r2SCAN meta-GGA gives Y3PdGa3Si2 (P-62m) a 4d orbital population per Y atom (occupied states) of 2.2, an yttrium 4d band centre (filled states only, Fermi level at zero) of -2.81 eV, a 4d orbital population per Pd atom (occupied states) of 9.2, a palladium 4d band centre (filled states only, Fermi level at zero) of -3.99 eV, a 4s orbital population per Ga atom (occupied states) of 1.1 and a gallium 4s band centre (filled states only, Fermi level at zero) of -7.06 eV. r²SCAN+rVV10 predicts that tetragonal In3Se8Tl5 (P-42m) has a 4p orbital population per Se atom (occupied states) of 4.5 and an occupied Se 4p band center relative to the valence band maximum of -2.44 eV. r2SCAN meta-GGA predicts that tetragonal PdSiTi4 (P4/mcc) has a 3d orbital population per Ti atom (occupied states) of 2.9, a titanium 3d band centre (filled states only, Fermi level at zero) of -1.31 eV, a 4d orbital population per Pd atom (occupied states) of 9.2, a palladium 4d band centre (filled states only, Fermi level at zero) of -4.19 eV, a 3p orbital population per Si atom (occupied states) of 3.2 and a silicon 3p band centre (filled states only, Fermi level at zero) of -3.39 eV. r2SCAN meta-GGA gives orthorhombic AuIrLa3 (Cmcm) a 5d orbital population per La atom (occupied states) of 2.1, a lanthanum 5d band centre (filled states only, Fermi level at zero) of -2.18 eV, a 4f orbital population per La atom (occupied states) of 0.2, a lanthanum 4f band centre (filled states only, Fermi level at zero) of -2.22 eV, a 5d orbital population per Ir atom (occupied states) of 7.9 and an iridium 5d band centre (filled states only, Fermi level at zero) of -2.99 eV. r2SCAN meta-GGA gives hexagonal B4Ir3Zr (P6_3/m) a 4d orbital population per Zr atom (occupied states) of 3.0, a zirconium 4d band centre (filled states only, Fermi level at zero) of -4.45 eV, a 5d orbital population per Ir atom (occupied states) of 7.8, an iridium 5d band centre (filled states only, Fermi level at zero) of -4.58 eV, a 2p orbital population per B atom (occupied states) of 2.5 and a boron 2p band centre (filled states only, Fermi level at zero) of -5.72 eV. r2SCAN meta-GGA gives orthorhombic GeSc4Se3 (Cmmm) a 4p orbital population per Se atom (occupied states) of 4.8 and a selenium 4p band centre (filled states only, Fermi level at zero) of -4.98 eV. r2SCAN meta-GGA predicts that orthorhombic Ag6LaSr5 (Immm) has a 5d orbital population per La atom (occupied states) of 2.7, a lanthanum 5d band centre (filled states only, Fermi level at zero) of -1.55 eV, a 4f orbital population per La atom (occupied states) of 0.1, a lanthanum 4f band centre (filled states only, Fermi level at zero) of -1.89 eV, a 4d orbital population per Ag atom (occupied states) of 9.9 and a silver 4d band centre (filled states only, Fermi level at zero) of -4.96 eV. r²SCAN+rVV10 gives triclinic C14H12O8S (P-1) a 3p orbital population per S atom (occupied states) of 2.1 and an occupied S 3p band center relative to the valence band maximum of -5.48 eV. r2SCAN meta-GGA gives monoclinic F8MgY2 (C2/m) a 4d orbital population per Y atom (occupied states) of 0.9, an occupied Y 4d band center relative to the valence band maximum of -2.49 eV, a 2p orbital population per F atom (occupied states) of 5.6 and an occupied F 2p band center relative to the valence band maximum of -1.73 eV. r²SCAN+rVV10 predicts that monoclinic C20H12CuN2O4 (C2/c) has a 2p orbital population per N atom (occupied states) of 3.5, an occupied N 2p band center relative to the valence band maximum of -5.49 eV, a 1s orbital population per H atom (occupied states) of 0.7, an occupied H 1s band center relative to the valence band maximum of -6.21 eV, a 3d orbital population per Cu atom (occupied states) of 9.3 and an occupied Cu 3d band center relative to the valence band maximum of -2.34 eV. r²SCAN+rVV10 gives tetragonal As4Ba4Mn (P4_2/nmc) a 4p orbital population per As atom (occupied states) of 4.6 and an arsenic 4p band centre (filled states only, Fermi level at zero) of -1.39 eV. r2SCAN meta-GGA predicts that orthorhombic AuInLa (Pnma) has a 5d orbital population per La atom (occupied states) of 2.1, a lanthanum 5d band centre (filled states only, Fermi level at zero) of -2.26 eV, a 4f orbital population per La atom (occupied states) of 0.2, a lanthanum 4f band centre (filled states only, Fermi level at zero) of -1.55 eV, a 5d orbital population per Au atom (occupied states) of 9.5 and a gold 5d band centre (filled states only, Fermi level at zero) of -4.77 eV. r2SCAN meta-GGA gives Ca2HfSnO6 (P21/c) a 2p orbital population per O atom (occupied states) of 5.1 and an occupied O 2p band center relative to the valence band maximum of -1.48 eV. r2SCAN meta-GGA predicts that monoclinic AgGaO5S (C2/c) has a 3p orbital population per S atom (occupied states) of 1.2, an occupied S 3p band center relative to the valence band maximum of -7.86 eV, a 2p orbital population per O atom (occupied states) of 4.9 and an occupied O 2p band center relative to the valence band maximum of -4.26 eV. r2SCAN meta-GGA predicts that monoclinic GaLiO8W2 (P2/c) has a 4s orbital population per Ga atom (occupied states) of 0.5, an occupied Ga 4s band center relative to the valence band maximum of -5.95 eV, a 4p orbital population per Ga atom (occupied states) of 0.7, an occupied Ga 4p band center relative to the valence band maximum of -3.96 eV, a 5d orbital population per W atom (occupied states) of 3.0 and an occupied W 5d band center relative to the valence band maximum of -3.94 eV. r²SCAN+rVV10 gives RbK2Ag3P2 (R-3m) a 4p orbital population per Rb atom (occupied states) of 6.0, an occupied Rb 4p band center relative to the valence band maximum of -11.99 eV, a 3p orbital population per K atom (occupied states) of 6.0, an occupied K 3p band center relative to the valence band maximum of -14.33 eV, a 4d orbital population per Ag atom (occupied states) of 9.8 and an occupied Ag 4d band center relative to the valence band maximum of -4.24 eV.